r2SCAN+rVV10 predicts that I4/mmm Pt2Si(101) on P21/m ZrSe3(001) has a shortest interatomic distance across the interface of 2.59 Å and an interfacial dipole energy of -0.08 eV.
r2SCAN+rVV10 predicts that Fm-3m HoS(100) on I-42d ZnSnAs2(100) has a shortest interatomic distance across the interface of 2.83 Å and an interfacial dipole energy of -1.52 eV.
r2SCAN+rVV10 predicts that Fm-3m Au(111) on C2/c Bi2Se3O10(110) has a shortest interatomic distance across the interface of 2.34 Å and an interfacial dipole energy of 0.23 eV.
r2SCAN+rVV10 gives R-3 Mo3Te4(01-12) on F-43m BN(110) a shortest interatomic distance across the interface of 2.69 Å and an interfacial dipole energy of -0.27 eV.
r2SCAN+rVV10 predicts that Cmcm ScGe2(010) on I4/mmm Ca4Sb2O(001) has a shortest interatomic distance across the interface of 2.82 Å and an interfacial dipole energy of 1.83 eV.
r2SCAN+rVV10 predicts that P42/n Nb3Si(100) on Fm-3m MgS(100) has a shortest interatomic distance across the interface of 2.55 Å and an interfacial dipole energy of 0.51 eV.
r2SCAN+rVV10 predicts that Fm-3m Co2MnSn(111) on P-3m1 BaMg2P2(0001) has a shortest interatomic distance across the interface of 2.44 Å and an interfacial dipole energy of 1.31 eV.
r2SCAN+rVV10 gives Im-3m Na(110) on I-42m Cu2ZnGeS4(110) a shortest interatomic distance across the interface of 2.69 Å and an interfacial dipole energy of -2.07 eV.